Computed values

At the r2SCAN ΔSCF level, a carbon-for-silicon substitution neighboring a vacancy on the oxygen sublattice in α-quartz silica (charge -2, atom: Si with 3 O at 1.66 to 1.71 Å and 1 C at 1.82 Å, 1.3 Å from the defect) (remark: such values missed their lab check; the frozen core may make Si's shifts 10 to 20% too large) shows a Si 2p core-level shift relative to the perfect crystal of -3.26 eV, an initial-state Si 2p binding-energy shift with respect to the pristine crystal of -2.61 eV and a final-state term of the Si 2p CLS (referenced to the defect-free bulk) of -0.65 eV.

According to r2SCAN on r2SCAN+rVV10 geometries, a C atom (in C9H15Pt; bonded to H, 2 C and Pt, and to Ir of the surface) of the adsorbed product of the step Pt(MeCp)Me3 → C9H15Pt* + H* (Pt(MeCp)Me3 dissociates at a C-H bond of the ring's methyl) on Ir(111)-(2×2) with 0.25 ML of O in fcc sites (coverage 0.98 per nm²) (remark: the product may have lower forms) has a net Bader charge of the carbon atom in the ground state of -0.17 e, a QTAIM charge of C in the presence of the core hole, including the hole's charge of -1.14 e and a gain in QTAIM electron population of the adsorbate due to the core hole (exaggerates the charge transfer) of 0.71.

According to GGA-PBEsol, SrAu₃Al₂ [Pnma] (r2SCAN structure, axes b < c < a) has a ballistic conductance per unit area across the (001) plane of 0.344 ×10¹⁵ S/m², a ballistic conductance per unit area across the (100) plane of 0.317 ×10¹⁵ S/m², a ballistic conductance per unit area across the (010) plane of 0.372 ×10¹⁵ S/m², a ballistic conductance per unit area across the (110) plane of 0.363 ×10¹⁵ S/m², a ballistic conductance per unit area across the (101) plane of 0.335 ×10¹⁵ S/m² and a ballistic conductance per unit area across the (011) plane of 0.366 ×10¹⁵ S/m².

According to transition-state theory on rev-vdW-DF2//r2SCAN+rVV10, the reaction C5H13O3Si* + H* → C5H14O3Si at a full inhibitor layer of trimethoxy(propyl)silane (bound by Si(nPr)(OMe)3 + H* → SiC5H13O2* + CH4O; 2.5 per nm²) on amorphous HfO2 with 6.7 OH per nm² (1.19 nm² cell) (remark: r2SCAN+rVV10 missed its lab check on layers' densities and losses; a higher saddle may lie on the way; one patch of a glass that a learned potential made; the loss may only thin the layer) has a lg(r_net / s⁻¹) per site, competing pathways excluded, T = 150 °C of 0.2, a lg(r_net / s⁻¹) per site, competing pathways excluded, T = 250 °C of 4.3, a lg(r_net / s⁻¹) per site, competing pathways excluded, T = 350 °C of 6.5 and a lg(r_net / s⁻¹) per site, competing pathways excluded, T = 450 °C of 7.7.

According to HSE, a vacancy of O next to a vacancy of O in monoclinic ZrO2 [P21/c] (charge +1, spin 1/2, on the O site with 4 Zr at a mean 2.21 Å and the O site with 3 Zr at a mean 2.09 Å, about C1 symmetry, nucleus: Zr with 6 O at 2.05 to 2.18 Å, 4.14 Å from the atom with the most spin) (remark: not checked against measurements) has a quadrupolar coupling constant of ⁹¹Zr of -64.2 MHz and a ηQ of 0.32.

According to RPBE//rev-vdW-DF2, the reaction Ni(acac)* → Ni* + acac* on Ni(111) (acac: acetylacetonate) (remark: this method puts whole depositions too far uphill) has an energy change of the surface reaction, each species adsorbed on its own of 1.34 eV.

At the r²SCAN level, an O atom (bonded to 3 In and 1 Zn; 2.39 Å from the defect) at interstitial H (charge -1; as H on metal; nearest metals Ga at 1.6 Å, In at 2.5 Å, In at 2.8 Å, In at 3.1 Å and Ga at 3.2 Å) in amorphous form of InGaZnO₄ (remark: such values missed their lab check; a learned potential made the glass; usually not the lowest form at this charge) shows an oxygen-17 quadrupolar coupling C_Q of -2.69 MHz and an asymmetry parameter η of the electric field gradient tensor of 0.51.

According to ωB97M-V//ωB97X-D3(BJ), the gas-phase dissociation TeH(OEt)⁺ → TeH⁺ + OEt (remark: not checked against measurements; a structure keeps a stray imaginary mode) has a 0 K dissociation energy of 2.78 eV.

According to transition-state theory on r2SCAN+rVV10 (no better than guessing on published processes), the initial uptake of isopropoxodimethylaluminium after the inhibitor bis(dimethylamino)dimethylsilane (100 Pa; a full layer wherever it stays) on clean W(110) surface versus an a-SiO₂ surface with 4.1 OH groups per nm² (precursor at 10 Pa) (remark: this method missed its lab check on sticking probabilities; first steps on ideal surfaces, not a film's selectivity; one patch of a glass that a learned potential made; the limits are for a further step that takes 1 s or no time; the reference surface relaxed to a lower form; the slab has a lower form; this approach missed its lab check on selectivity; uptake on SiO2 is rough; uptake on W(110) is rough) has a lower bound on log10(r_uptake on W(110) / r_uptake on SiO₂) at 350 °C of -7.7 and an upper limit of the log10 uptake-rate ratio W(110)/SiO₂ at 350 °C of -5.3.

At the ωB97M-V//ωB97X-D3(BJ) level, the gas-phase dissociation VCl4 → VCl3 + Cl (remark: not checked against measurements; unsure, as CCSD(T) disagrees) shows a BDE(0 K) of 2.83 eV.

At the r2SCAN+rVV10 on r2SCAN geometries level, amorphous Zr₂Al₂O₇ with one added Cu atom (charge +2, Fermi level at mid-gap, mean over cells' lowest sites) (remark: not checked against measurements; a learned potential made the glass; the glass settled further in some cells) shows a solution energy with respect to elemental bulk Cu of 1.42 eV and a dissolution energy with respect to a free Cu atom of -2.72 eV.

At the r2SCAN+rVV10 level, Ti adatom on a free-standing 1H-WS₂ monolayer with two neighbouring V_S2 column vacancies, top and bottom S missing in each (where it lands) (remark: this method missed its lab check) shows a perpendicular distance from the mid-plane of the sheet of 1.81 Å.